Relaxed structures from a DFT study of interstitial Mn at the perfect 60° dislocation in Si (Fd-3m)

They can include metastable forms and reference structures, such as a clean host or a free molecule. Learned potentials proposed many of the starting structures, and made any amorphous part.

The defect in the dipole's cell (MnSi576, charge +1, net moment 4 μB), relaxed in r2SCAN:
577
Lattice="18.2425 -18.9558 -1.0481 21.6862 18.9558 0.6063 0 0 15.3992" pbc="T T T"
Si 23.822 -0.403 -0.183
Si 25.962 0.442 -0.195
Si 17.627 -2.76 -0.06
Si 19.824 -16.198 0.009
Si 22.11 -15.401 0.022
Si 22.259 -5.925 0.049
Si 15.477 -3.595 0.008
Si 22.104 -3.56 -0.034
Si 24.312 -2.74 -0.014
Si 15.489 -15.426 0.069
Si 15.642 -13.076 0.137
Si 22.275 -13.033 0.072
Si 24.549 -12.271 0.112
Si 17.847 -12.245 0.089
Si 17.892 -9.886 0.108
Si 24.593 -9.877 0.109
Si 20.103 -9.083 0.083
Si 13.5 -6.828 0.147
Si 20.048 -6.72 0.051
Si 26.839 -6.652 0.122
Si 15.641 -5.947 0.088
Si 29.089 -3.311 0.139
Si 11.296 -3.178 0.144
Si 13.541 -9.146 0.177
Si 26.849 -9.078 0.167
Si 29.092 -5.764 0.185
Si 11.343 -9.878 0.344
Si 10.891 -0.93 0.332
Si 31.53 -2.643 0.35
Si 32.229 -0.336 0.449
Si 9.126 -6.142 0.485
Si 38.801 -0.426 0.515
Si 34.497 0.401 0.527
Si 6.911 -6.783 0.605
Si 9.142 -3.856 0.589
Si 34.959 2.735 0.725
Si 4.987 -2.748 0.756
Si 30.799 3.839 0.899
Si 33.028 6.772 0.881
Si 5.432 -0.413 0.968
Si 7.707 0.308 1.038
Si 1.149 0.414 0.973
Si 30.815 6.126 1
Si 8.4 2.617 1.134
Si 28.595 9.867 1.143
Si 29.047 0.91 1.15
Si 28.643 3.159 1.334
Si 10.842 3.287 1.342
Si 10.841 5.74 1.296
Si 26.436 6.82 1.335
Si 13.085 9.056 1.314
Si 26.396 9.138 1.307
Si 24.298 13.069 1.347
Si 17.676 5.91 1.433
Si 24.295 5.937 1.395
Si 13.094 6.63 1.36
Si 19.887 6.709 1.43
Si 19.835 9.072 1.399
Si 15.341 9.857 1.373
Si 22.045 9.878 1.375
Si 22.093 12.238 1.393
Si 15.386 12.252 1.37
Si 17.661 13.014 1.41
Si 24.453 15.42 1.417
Si 15.623 2.724 1.496
Si 22.309 2.748 1.542
Si 17.831 3.545 1.515
Si 24.458 3.584 1.475
Si 17.828 15.381 1.462
Si 20.114 16.188 1.473
Si 13.975 -0.457 1.675
Si 20.539 -0.413 1.726
Si 16.114 0.388 1.663
Si 22.715 0.406 1.733
Si 27.184 -0.297 1.752
Si 18.762 -15.395 1.946
Si 18.755 -3.566 1.881
Si 25.54 -3.501 1.942
Si 14.375 -2.807 1.927
Si 20.939 -2.76 1.869
Si 16.527 -16.235 1.971
Si 18.932 -13.035 2.003
Si 21.17 -12.236 1.997
Si 21.22 -9.868 2.007
Si 16.797 -9.094 2.038
Si 23.457 -9.081 2.023
Si 16.738 -6.741 2.013
Si 23.418 -6.701 1.986
Si 18.922 -5.926 1.968
Si 25.652 -5.886 2.023
Si 12.363 -3.905 2.048
Si 27.781 -2.612 1.998
Si 14.579 -12.257 2.068
Si 14.613 -9.921 2.097
Si 27.972 -9.925 2.111
Si 30.225 -6.626 2.135
Si 12.434 -6.187 2.124
Si 32.515 -5.888 2.243
Si 10.238 -9.164 2.307
Si 32.634 -3.503 2.281
Si 34.98 -2.767 2.345
Si 31.17 0.709 2.268
Si 10.23 -6.863 2.368
Si 35.508 -0.439 2.434
Si 8.121 -2.951 2.548
Si 37.773 0.384 2.455
Si 5.862 -5.964 2.553
Si 5.935 -3.638 2.65
Si 33.96 3.615 2.665
Si 10.844 -0.897 2.777
Si 31.759 2.931 2.761
Si 34.061 5.945 2.774
Si 2.19 -0.398 2.899
Si 4.478 0.405 2.938
Si 8.565 -0.67 2.96
Si 4.952 2.742 2.995
Si 29.719 6.825 2.976
Si 29.699 9.129 3.037
Si 7.299 3.463 3.061
Si 7.419 5.854 3.094
Si 27.552 6.051 3.239
Si 9.708 6.595 3.198
Si 11.96 9.897 3.22
Si 25.306 9.938 3.225
Si 12.15 2.622 3.322
Si 14.286 5.874 3.306
Si 16.52 6.689 3.344
Si 23.189 6.729 3.318
Si 16.48 9.069 3.308
Si 23.134 9.084 3.294
Si 18.719 9.856 3.324
Si 18.771 12.223 3.333
Si 25.341 12.264 3.258
Si 21.01 13.028 3.33
Si 25.56 2.796 3.416
Si 14.397 3.492 3.384
Si 21.176 3.559 3.447
Si 27.645 3.726 3.362
Si 21.006 5.917 3.362
Si 21.185 15.389 3.389
Si 23.43 16.22 3.371
Si 12.689 0.304 3.503
Si 18.994 2.747 3.462
Si 17.223 -0.423 3.631
Si 19.386 0.401 3.623
Si 23.924 -0.392 3.681
Si 26.09 0.486 3.678
Si 22.107 -3.554 3.815
Si 17.635 -2.765 3.796
Si 24.322 -2.74 3.837
Si 19.823 -16.194 3.862
Si 15.472 -15.426 3.902
Si 22.105 -15.394 3.873
Si 22.273 -13.028 3.921
Si 17.845 -12.246 3.936
Si 20.102 -9.082 3.93
Si 20.049 -6.718 3.897
Si 15.64 -5.954 3.943
Si 22.262 -5.921 3.897
Si 15.488 -3.6 3.852
Si 11.219 -2.998 3.857
Si 15.635 -13.072 3.972
Si 24.546 -12.268 3.959
Si 17.89 -9.886 3.955
Si 24.591 -9.875 3.956
Si 26.847 -9.079 4.016
Si 26.835 -6.654 3.969
Si 29.085 -5.769 4.03
Si 29.073 -3.319 3.978
Si 13.545 -9.179 4.054
Si 13.512 -6.869 4.05
Si 11.341 -9.906 4.199
Si 31.496 -2.65 4.187
Si 32.057 -0.316 4.206
Si 9.135 -6.096 4.319
Si 34.395 0.413 4.305
Si 6.922 -6.758 4.446
Si 9.133 -3.798 4.412
Si 38.81 -0.431 4.364
Si 5.011 -2.749 4.623
Si 34.933 2.732 4.552
Si 33.02 6.74 4.737
Si 1.136 0.42 4.818
Si 30.812 3.782 4.768
Si 5.533 -0.424 4.86
Si 30.807 6.081 4.863
Si 7.878 0.288 4.977
Si 8.433 2.623 4.994
Si 28.6 9.888 4.985
Si 26.423 6.862 5.126
Si 26.392 9.172 5.125
Si 10.857 3.295 5.2
Si 10.847 5.744 5.15
Si 24.296 5.944 5.238
Si 13.097 6.632 5.211
Si 13.086 9.056 5.165
Si 15.342 9.855 5.225
Si 22.046 9.878 5.227
Si 15.388 12.247 5.223
Si 22.094 12.239 5.247
Si 24.304 13.064 5.21
Si 15.612 2.724 5.343
Si 28.722 2.99 5.313
Si 24.451 3.589 5.328
Si 17.673 5.907 5.284
Si 19.886 6.706 5.284
Si 19.834 9.071 5.252
Si 17.662 13.008 5.261
Si 17.832 15.372 5.307
Si 24.468 15.418 5.282
Si 20.113 16.184 5.325
Si 22.304 2.754 5.385
Si 17.828 3.539 5.366
Si 13.844 -0.503 5.497
Si 16.011 0.376 5.498
Si 22.715 0.411 5.549
Si 20.551 -0.413 5.558
Si 18.76 -3.569 5.734
Si 20.943 -2.76 5.719
Si 27.24 -0.328 5.671
Si 16.508 -16.22 5.817
Si 18.754 -15.394 5.797
Si 21.169 -12.237 5.849
Si 23.413 -6.706 5.836
Si 18.93 -5.927 5.819
Si 12.29 -3.736 5.811
Si 25.535 -3.512 5.795
Si 14.378 -2.81 5.764
Si 18.928 -13.034 5.853
Si 14.599 -12.272 5.922
Si 21.217 -9.869 5.857
Si 16.803 -9.092 5.888
Si 23.456 -9.085 5.873
Si 16.746 -6.738 5.863
Si 12.386 -6.061 5.939
Si 25.648 -5.895 5.874
Si 27.781 -2.646 5.856
Si 14.63 -9.946 5.955
Si 27.971 -9.922 5.96
Si 30.221 -6.623 5.983
Si 10.239 -9.142 6.143
Si 32.508 -5.881 6.089
Si 32.622 -3.49 6.123
Si 10.22 -6.839 6.206
Si 34.97 -2.782 6.186
Si 35.496 -0.456 6.181
Si 31.374 0.644 6.227
Si 37.766 0.397 6.286
Si 5.88 -5.96 6.407
Si 8.184 -2.952 6.421
Si 29.09 0.883 6.369
Si 5.98 -3.629 6.513
Si 34.006 3.61 6.527
Si 31.822 2.922 6.629
Si 34.082 5.941 6.628
Si 2.166 -0.394 6.731
Si 4.437 0.417 6.749
Si 4.954 2.747 6.836
Si 29.708 6.845 6.813
Si 8.767 -0.728 6.917
Si 7.3 3.478 6.901
Si 7.418 5.864 6.938
Si 29.702 9.147 6.878
Si 9.708 6.601 7.046
Si 27.574 3.902 7.121
Si 27.5 6.182 7.053
Si 23.141 9.085 7.144
Si 11.96 9.899 7.07
Si 25.324 9.911 7.085
Si 25.36 12.248 7.115
Si 12.152 2.591 7.181
Si 14.393 3.481 7.238
Si 14.282 5.866 7.158
Si 21.015 5.915 7.213
Si 16.516 6.683 7.195
Si 23.198 6.731 7.168
Si 16.478 9.063 7.158
Si 18.715 9.855 7.176
Si 18.766 12.224 7.187
Si 21.005 13.026 7.182
Si 21.176 15.387 7.24
Si 23.413 16.225 7.216
Si 18.997 2.747 7.312
Si 25.564 2.795 7.254
Si 21.182 3.555 7.3
Si 17.221 -0.418 7.446
Si 12.752 0.277 7.426
Si 23.822 -0.402 7.517
Si 19.398 0.4 7.453
Si 25.963 0.444 7.502
Si 17.626 -2.76 7.639
Si 19.828 -16.197 7.707
Si 22.112 -15.4 7.721
Si 22.26 -5.923 7.748
Si 15.477 -3.595 7.707
Si 22.104 -3.558 7.665
Si 24.312 -2.739 7.684
Si 15.507 -15.407 7.783
Si 15.647 -13.061 7.835
Si 22.275 -13.032 7.771
Si 24.549 -12.272 7.811
Si 17.853 -12.236 7.79
Si 17.894 -9.88 7.807
Si 24.592 -9.878 7.808
Si 20.105 -9.079 7.782
Si 13.499 -6.828 7.845
Si 20.049 -6.717 7.75
Si 26.835 -6.657 7.821
Si 15.641 -5.947 7.787
Si 29.077 -3.324 7.838
Si 11.297 -3.178 7.843
Si 13.541 -9.146 7.873
Si 26.847 -9.082 7.867
Si 29.086 -5.775 7.884
Si 11.341 -9.872 8.04
Si 10.891 -0.93 8.031
Si 31.51 -2.667 8.059
Si 32.211 -0.37 8.142
Si 34.533 0.351 8.125
Si 9.126 -6.142 8.181
Si 38.792 -0.424 8.214
Si 6.912 -6.783 8.303
Si 9.142 -3.856 8.287
Si 34.984 2.748 8.418
Si 4.987 -2.748 8.455
Si 30.799 3.836 8.577
Si 33.02 6.777 8.561
Si 5.433 -0.413 8.669
Si 7.708 0.308 8.739
Si 1.144 0.417 8.675
Si 30.81 6.126 8.701
Si 28.996 0.944 8.8
Si 8.4 2.617 8.833
Si 28.596 9.866 8.839
Si 28.634 3.188 9.036
Si 10.842 3.286 9.042
Si 10.84 5.739 8.996
Si 26.437 6.819 9.034
Si 13.084 9.054 9.013
Si 26.397 9.137 9.006
Si 24.299 13.067 9.048
Si 17.676 5.91 9.132
Si 24.295 5.937 9.093
Si 13.093 6.629 9.059
Si 19.887 6.708 9.13
Si 19.835 9.071 9.099
Si 15.34 9.854 9.072
Si 22.046 9.877 9.075
Si 15.384 12.248 9.069
Si 22.093 12.236 9.094
Si 17.656 13.017 9.113
Si 24.454 15.419 9.118
Si 15.623 2.724 9.195
Si 22.311 2.748 9.241
Si 17.831 3.545 9.214
Si 24.461 3.585 9.173
Si 17.822 15.387 9.165
Si 20.108 16.19 9.177
Si 13.975 -0.458 9.374
Si 20.539 -0.413 9.426
Si 16.114 0.387 9.363
Si 22.717 0.406 9.434
Si 27.178 -0.303 9.456
Si 18.777 -15.386 9.645
Si 18.755 -3.566 9.58
Si 25.537 -3.5 9.642
Si 14.375 -2.807 9.627
Si 20.94 -2.76 9.569
Si 16.547 -16.221 9.675
Si 18.938 -13.027 9.702
Si 21.175 -12.231 9.697
Si 21.222 -9.864 9.706
Si 16.798 -9.091 9.737
Si 23.459 -9.079 9.723
Si 16.737 -6.739 9.713
Si 23.418 -6.699 9.685
Si 18.922 -5.925 9.668
Si 25.652 -5.886 9.722
Si 12.363 -3.905 9.747
Si 27.779 -2.617 9.699
Si 14.586 -12.25 9.769
Si 14.611 -9.913 9.797
Si 27.969 -9.929 9.811
Si 30.217 -6.635 9.835
Si 12.434 -6.187 9.823
Si 32.506 -5.904 9.943
Si 10.236 -9.161 10.005
Si 32.618 -3.523 9.983
Si 34.952 -2.773 10.045
Si 31.066 0.66 9.987
Si 10.229 -6.86 10.067
Si 35.519 -0.449 10.134
Mn 33.493 1.22 10.082
Si 8.122 -2.952 10.247
Si 37.773 0.406 10.154
Si 5.863 -5.964 10.252
Si 5.936 -3.638 10.348
Si 33.977 3.678 10.377
Si 10.845 -0.898 10.476
Si 31.707 2.967 10.488
Si 34.047 6.004 10.477
Si 2.188 -0.398 10.597
Si 4.477 0.405 10.637
Si 8.566 -0.671 10.659
Si 4.954 2.742 10.694
Si 29.714 6.828 10.675
Si 29.697 9.132 10.736
Si 7.3 3.462 10.76
Si 7.419 5.853 10.793
Si 27.548 6.053 10.943
Si 9.707 6.593 10.897
Si 11.957 9.89 10.92
Si 25.307 9.936 10.925
Si 12.149 2.622 11.022
Si 14.285 5.873 11.005
Si 16.52 6.688 11.044
Si 23.189 6.728 11.018
Si 16.48 9.067 11.007
Si 23.135 9.082 10.993
Si 18.718 9.856 11.024
Si 18.769 12.224 11.033
Si 25.342 12.262 10.958
Si 21.009 13.027 11.029
Si 25.559 2.797 11.116
Si 14.396 3.491 11.084
Si 21.176 3.558 11.146
Si 27.644 3.728 11.075
Si 21.006 5.916 11.062
Si 21.185 15.388 11.088
Si 23.429 16.22 11.071
Si 12.69 0.304 11.203
Si 18.994 2.747 11.161
Si 17.222 -0.423 11.33
Si 19.386 0.401 11.322
Si 23.926 -0.391 11.382
Si 26.093 0.489 11.384
Si 22.108 -3.552 11.515
Si 17.635 -2.765 11.496
Si 24.323 -2.739 11.538
Si 19.828 -16.194 11.561
Si 15.497 -15.401 11.597
Si 22.109 -15.393 11.572
Si 22.274 -13.028 11.621
Si 17.853 -12.236 11.635
Si 20.106 -9.077 11.63
Si 20.051 -6.714 11.597
Si 15.641 -5.952 11.643
Si 22.264 -5.919 11.597
Si 15.488 -3.599 11.552
Si 11.219 -2.998 11.557
Si 15.644 -13.054 11.676
Si 24.546 -12.268 11.659
Si 17.894 -9.878 11.656
Si 24.59 -9.877 11.656
Si 26.845 -9.083 11.715
Si 26.831 -6.659 11.67
Si 29.079 -5.779 11.73
Si 29.063 -3.332 11.678
Si 13.545 -9.175 11.757
Si 13.512 -6.865 11.751
Si 11.338 -9.89 11.901
Si 31.478 -2.669 11.88
Si 32.035 -0.343 11.912
Si 9.135 -6.096 12.02
Si 6.922 -6.757 12.145
Si 9.134 -3.798 12.112
Si 38.803 -0.431 12.061
Si 34.444 0.4 12.116
Si 5.012 -2.749 12.321
Si 34.966 2.756 12.267
Si 1.132 0.423 12.514
Si 30.798 3.798 12.51
Si 33.01 6.757 12.454
Si 5.534 -0.424 12.559
Si 30.798 6.097 12.567
Si 7.878 0.287 12.676
Si 8.433 2.623 12.694
Si 28.599 9.891 12.685
Si 26.423 6.86 12.832
Si 26.393 9.171 12.827
Si 10.857 3.294 12.9
Si 10.846 5.743 12.85
Si 24.295 5.943 12.938
Si 13.097 6.63 12.911
Si 13.086 9.054 12.865
Si 15.341 9.852 12.925
Si 22.046 9.877 12.926
Si 15.386 12.243 12.923
Si 22.095 12.238 12.945
Si 24.305 13.063 12.909
Si 15.612 2.724 13.042
Si 28.712 2.977 13.027
Si 24.448 3.588 13.029
Si 17.673 5.906 12.983
Si 19.886 6.705 12.983
Si 19.835 9.07 12.95
Si 17.658 13.011 12.958
Si 17.827 15.379 13.004
Si 24.469 15.418 12.98
Si 20.109 16.185 13.019
Si 22.302 2.753 13.084
Si 17.827 3.539 13.065
Si 13.843 -0.502 13.197
Si 16.01 0.376 13.198
Si 22.715 0.41 13.25
Si 20.551 -0.413 13.257
Si 18.76 -3.569 13.434
Si 20.943 -2.76 13.419
Si 27.249 -0.323 13.376
Si 16.512 -16.222 13.513
Si 18.756 -15.395 13.494
Si 21.169 -12.237 13.548
Si 23.414 -6.705 13.537
Si 18.931 -5.927 13.519
Si 12.291 -3.735 13.511
Si 25.536 -3.511 13.497
Si 14.378 -2.81 13.465
Si 18.929 -13.035 13.553
Si 14.6 -12.267 13.627
Si 21.217 -9.869 13.557
Si 16.804 -9.09 13.589
Si 23.456 -9.085 13.573
Si 16.747 -6.736 13.564
Si 12.386 -6.06 13.641
Si 25.648 -5.894 13.575
Si 27.783 -2.644 13.558
Si 14.632 -9.942 13.658
Si 27.972 -9.922 13.66
Si 30.221 -6.623 13.683
Si 32.509 -5.88 13.787
Si 32.623 -3.489 13.82
Si 10.238 -9.14 13.85
Si 10.22 -6.837 13.908
Si 34.971 -2.78 13.885
Si 31.379 0.648 13.927
Si 35.502 -0.457 14.002
Si 37.77 0.395 13.986
Si 5.88 -5.96 14.108
Si 8.184 -2.952 14.121
Si 29.097 0.877 14.103
Si 5.98 -3.629 14.212
Si 34.008 3.628 14.234
Si 31.828 2.926 14.346
Si 34.081 5.954 14.334
Si 2.166 -0.394 14.426
Si 4.437 0.417 14.446
Si 4.954 2.747 14.537
Si 29.704 6.853 14.522
Si 8.767 -0.728 14.617
Si 7.3 3.478 14.601
Si 7.418 5.864 14.639
Si 29.7 9.153 14.579
Si 9.708 6.601 14.746
Si 27.57 3.891 14.835
Si 27.5 6.174 14.758
Si 23.141 9.085 14.844
Si 11.96 9.899 14.77
Si 25.324 9.912 14.785
Si 25.36 12.249 14.814
Si 12.152 2.591 14.881
Si 14.393 3.481 14.938
Si 14.282 5.866 14.858
Si 21.014 5.915 14.913
Si 16.516 6.683 14.895
Si 23.198 6.731 14.868
Si 16.478 9.063 14.858
Si 18.715 9.855 14.873
Si 18.767 12.224 14.882
Si 21.005 13.026 14.878
Si 21.176 15.387 14.934
Si 23.414 16.225 14.911
Si 18.997 2.747 15.011
Si 25.559 2.792 14.954
Si 21.181 3.555 15
Si 17.221 -0.418 15.146
Si 12.752 0.278 15.126
Si 19.397 0.4 15.153
